Simulation summary

Within B2GP-PLYP-D3(BJ)//ωB97X-D3(BJ), the dissociation of gaseous AuS into Au and S atoms (remark: not checked against measurements; includes a large, rough spin-orbit shift) is found to have a BDE(0 K) of 2.65 eV.

Within r²SCAN, phosphorus diffusing interstitially in Mo (space group No. 229) (at the top of the highest barrier on the 3D diffusion pathway, 6 Mo neighboring P) (remark: rough, from a coarse k-mesh) is found to have a relaxation volume ΔV_rel of 18.9 Å³.

A Si atom (in a molecule with no bond to the surface; bonded to O and 3 C) of intact adsorbed SiMe3(OEt) on a-SiO2 with OH coverage of 4.1 nm⁻² (0.69 nm⁻² coverage) was studied in PBEsol ΔSCF on r2SCAN+rVV10 geometries (remark: its lab check passed, but had no case like this; one small patch, and a learned potential made the glass; the surface is metastable, as it has a lower form), where its Si 2p3/2 core-level binding energy (CLBE, from the surface's pre-adsorption vacuum level, aligned to one measured peak) equals 106.04 eV and its Si 2p3/2 binding energy shift relative to the substrate peak equals -2.55 eV.

Within optB88-vdW//rev-vdW-DF2, a TiSi(011) slab (space group No. 62) (outer planes as cut: Si2/Ti2/Ti2/Si2 at depths of 0.0/0.8/1.5/2.3 Å, axes: 6.5 × 3.6 × 5.0 Å) (remark: not checked against measurements) is found to have a work function of 4.72 eV.

The initial uptake of tricarbonyl(trimethylenemethane)ruthenium after the inhibitor 1,2,4-triazole (100 Pa; a layer with a one-molecule gap in each cell wherever it stays) on bare TiN(100) versus amorphous SiO2 with 4.1 OH per nm² (precursor at 10 Pa) was studied in transition-state theory on rev-vdW-DF2//r2SCAN+rVV10 (no better than guessing on published processes) (remark: this method missed its lab check on sticking probabilities; first steps on ideal surfaces, not a film's selectivity; one patch of a glass that a learned potential made; the limits are for a further step that takes 1 s or no time; the reference surface relaxed to a lower form; the slab has a lower form; this approach missed its lab check on selectivity; uptake on TiN(100) may be too low), where its lower limit of log10 of the uptake rate on TiN(100) over that on SiO2 at 250 °C equals -6.2, its lower limit of log10 of the uptake rate on TiN(100) over that on SiO2 at 350 °C equals -5.3, its upper limit of the base-10 logarithm of the uptake rate on TiN(100) relative to SiO2 at 250 °C equals -3.9 and its upper limit of the base-10 logarithm of the uptake rate on TiN(100) relative to SiO2 at 350 °C equals -1.3.

a ferroelectric Pca2_1 HfO2(001) film sandwiched between Pt(111) electrodes under short-circuit conditions (8 cation layers, mismatch taken up by straining the fcc Pt, abrupt interfaces, no domain walls, P = 0 taken at cubic fluorite) was studied in LDA on r2SCAN+rVV10 geometries (remark: not checked against measurements; the electrode is strained by up to 6.2%; an electrode reconstructed), where its electric field in the film perpendicular to the interfaces (positive in the polarisation direction) equals 1.3 MV/cm.

An O atom (bonded to 1 In and 3 Zn; 3.16 Å from the defect) at an O vacancy (charge +2; the missing O was bonded to 3 In and 1 Zn; nearest metals Zn at 2.1 Å, In at 2.2 Å, In at 2.5 Å, In at 2.7 Å and Zn at 3.4 Å) in amorphous In-Zn oxide (In:Zn = 1:1) was studied in HSE06 on r2SCAN geometries (remark: such values missed their lab check; a learned potential made the glass; the sign means little, as η is near 1), where its nuclear quadrupole coupling constant C_Q of ¹⁷O equals -4.21 MHz.

interstitial O in amorphous InGaZnO4 of low density (4.75 g/cm³) was studied in HSE (remark: a learned potential made the glass; not checked against measurements, and a related check on crystals missed), where its standard deviation among sites of the thermodynamic charge transition level (0/-2) equals 0.19 eV and its standard deviation over sites of the (0/-2) transition level above the valence band maximum equals 0.25 eV.

Within r2SCAN+rVV10, HfCp2Me2 adsorbed on bare monoclinic WO3(001) (coverage 0.92 per nm², reacted: split into HfC11H13 (on O) and CH3 (on O), 1 Hf-C bond opened) (remark: not checked against measurements; electrons probably enter the slab's conduction band, so it's sensitive to the cell and method; other products may be lower) is found to have a ΔE_ads, reactive, from the gas phase (exothermic < 0) of -2.74 eV.

A Zn atom (bonded to 4 O and 1 H; to 4 O without the defect; 2.17 Å from the defect) at an O vacancy holding two H (charge 0; as two H on metals; the missing O was bonded to 3 In; nearest metals In at 1.9 Å, In at 2.2 Å, In at 2.3 Å, Zn at 2.9 Å and Zn at 3.2 Å) in amorphous In-Ga-Zn-O (In:Ga:Zn = 4:2:3) was studied in LAK on r2SCAN geometries (remark: such values missed their lab check; a learned potential made the glass), where its electric quadrupole interaction constant C_Q(⁶⁷Zn) equals 24.3 MHz.

Within DD-r2SCAN, a substitutional nickel dopant (NiSi) in c-Si (total magnetic moment 1 μB for q = -1 and 2 μB for q = -2) (remark: the spin is unsure; such values missed their lab check) is found to have a vertical photoionization energy for electron emission from charge state -2 of 0.25 eV, a vertical emission energy for recombination of a valence band hole with the defect in charge state -2 of 0.89 eV and an optical ionization energy (vertical) for hole detrapping from charge -1 of 1.13 eV.

An O atom (neighbours Ga at 1.83 Å (which has 3 O), Ga at 2.10 Å (6 O), In at 2.17 Å (4 O), In at 2.36 Å (6 O); 3.2 Å from the defect) at an O vacancy (charge +1; the missing O was bonded to 1 In, 2 Ga and 1 Zn; nearest metals In at 2.0 Å, Ga at 2.0 Å, Zn at 2.5 Å, Ga at 2.5 Å and Ga at 3.5 Å) in amorphous In-Ga-Zn-O (In:Ga:Zn = 3:2:1) was studied in HSE06 on r2SCAN geometries (remark: a learned potential made the glass; this form is never the stable one in HSE06), where its s-projected atomic spin population (PAW sphere) equals 0.004 electrons and its p-projected spin density integrated over the atomic PAW sphere equals 0.060 electrons.

a two-atom system of uncharged Zn and Xe in free space (most stable electronic state found, E = 0 for the dissociated atoms) was studied in scalar-relativistic MP2 (remark: not checked against measurements), where its interatomic potential energy U(r) at r = 1 Å equals 179.2 eV, its interatomic potential energy U(r) at r = 1.1 Å equals 115.0 eV, its interatomic potential energy U(r) at r = 1.2 Å equals 75.94 eV, its interatomic potential energy U(r) at r = 1.3 Å equals 51.34 eV, its interatomic potential energy U(r) at r = 1.4 Å equals 35.29 eV and its interatomic potential energy U(r) at r = 1.5 Å equals 24.55 eV.

Within HISS, an extra H atom at the dangling bond of a Si atom bound to three C atoms in the vicinity of the Al2O3/4H-SiC(0001) interface (d = 0.9 Å into 4H-SiC, interface 1: Al2O3/Si-face 4H-SiC(0001)) (remark: one site in one model; a lower structure may be missing; the same calculation in HSE06 missed its lab check) is found to have a ΔE_pass (molecular H2 reference, EF at 4H-SiC midgap, negative if exothermic) of -1.44 eV.

an N dangling bond (backed by three Ga) with added H near the interface of SiO2 on GaN(1-100) (1.0 angstroms inside the GaN from interface 1) was studied in HSE (remark: one site in one model; shallow levels aren't counted; a lower structure may be missing), where its stable charge from the valence band maximum to the conduction band minimum of GaN equals 0.00 e.

gaseous HfCl2Br (name: bromodichlorohafnium) was studied in ωB97M-V//ωB97X-D3(BJ), where its Hf 5d character of the vertically ionized orbital equals 63 %, its Hf 6s character of the vertically ionized orbital equals 29 %, its portion of the vertically ionised orbital falling outside the shells occupied in the free atoms equals 8 % and its root-mean-square (RMS) radius of the orbital from which the electron is removed in vertical ionization equals 1.6 Å.

A surface Ni atom (bonded to 4 Si, and to S of the adsorbate; 0.2 Å above the adsorbate-free surface's top heavy atom) beside intact adsorbed EtSH on clean NiSi(010) slab (Miller indices referred to the Pnma cell with b shortest) (0.89 nm⁻² coverage) was studied in r2SCAN+rVV10 (remark: the thin slab distorts; the surface is metastable, as it has a lower form; at best metastable, as a reacted form is lower), where its length of the shortest nickel–silicon bond equals 2.26 Å, its Ni-Si bond length (max) equals 2.36 Å and its interatomic distance of the Ni-S bond (substrate to adsorbate) equals 2.25 Å.

Within ωB97X-D3(BJ), gaseous Si(OH)2(OMe)2⁺ (doublet, cation of: dihydroxydimethoxysilane) is found to have a minimum Si–O distance between central atom and ligand of 1.592 Å, a longest Si–O distance from the central atom to a ligand of 1.759 Å, a smallest O–Si–O bond angle of 95 deg and a largest O–Si–O bond angle of 120 deg.

An inhibitor layer of methoxytrimethylsilane (bound by SiMe3(OMe) → SiC4H11O* + ½ H2) on bare Ru(0001) (1.57 nm² cell) was studied in RPBE//r2SCAN+rVV10 (remark: r2SCAN+rVV10 missed its lab check on layers' densities and losses; a molecule has in effect broken), where its ΔE per molecule added, θ = 0.6 → 1.3 nm⁻² equals 0.65 eV, its ΔE per molecule added, θ = 1.3 → 1.9 nm⁻² equals 0.81 eV, its ΔE per molecule added, θ = 1.9 → 2.5 nm⁻² equals 1.57 eV and its ΔE per molecule added, θ = 2.5 → 3.2 nm⁻² equals 3.31 eV.

Within scalar-relativistic MP2, an isolated pair of neutral Cr and Hf atoms (lowest electronic state found, relative to the separate atoms) (remark: not checked against measurements; lacks spin-orbit coupling, which matters here; less sure, as one determinant describes the pair poorly; far from CCSD(T), as second order isn't enough) is found to have an interatomic potential energy U(r) at r = 1.5 Å of 2.365 eV, an interatomic potential energy U(r) at r = 1.6 Å of -3.483 eV and an interatomic potential energy U(r) at r = 1.8 Å of -1.773 eV.

Within HSE06 on r2SCAN geometries, Si3Ge (P-4m2) with In on 4.17% of the Si sites (1.5×10²¹ cm⁻³) (ordered alloy, periodic array of neutral dopants, site beside 2 Si and 2 Ge, at the undoped r2SCAN lattice, site symmetry mm2, no spin-orbit coupling) (remark: not checked against measurements; another form is close in energy, and other methods may prefer it) is found to have a penetration of the Fermi level into the valence band of the impurity-free host with as many holes in a uniform negative background of 0.434 eV.

erbium-doped ZrO2, antipolar orthorhombic phase (Pbca), 6.25% of cation sites doped, 1.56% of oxygen sites vacant as compensation (cell and ions relaxed to zero stress, single Zr30Er2O63 SQS cell) was studied in HSE06 on r2SCAN+rVV10 geometries (remark: not checked against measurements; 4f levels left out), where its ΔE_HOMO relative to the polar Pca2_1 phase, aligned at the anions equals -0.10 eV and its ΔEC relative to the polar Pca21 phase (aligned at the anions) equals -0.02 eV.

Nb on Sn's site in rutile SnO2 (space group P42/mnm) (in the growth that favours it most, with chemical potentials relative to the elements of -3.22 eV for Nb and 0 eV for Sn) was studied in r2SCAN with HSE06 band edges + a polaron self-interaction correction (remark: not checked against measurements), where its formation energy at the VBM for charge state 0 equals 0.09 eV.

Within DD-RSH-CAM, the chromium interstitial (Cr_i) in As2Se3 (space group No. 12) (remark: this charge state isn't settled) is found to have a nearest-neighbor Cr-Se distance (charge state +2) of 2.60 Å and a nearest-neighbor Cr-As distance (charge state 0) of 2.49 Å.